Computed values

Compound  Symmetry  Case  Theory  Remark  Electronic DOS in a window of about ±0.2 eV centered on the Fermi energy [states/eV per atom]
HfTiTaPd  P4mm  (110) surface, 9.1 Å film  HISS  -  0.717
hexagonal Mg₃RuPd₂Sn₃  P6̄2m, #189  (101̄0) slab, t_film = 19.7 Å  DFT (r2SCAN)  doubtful  0.454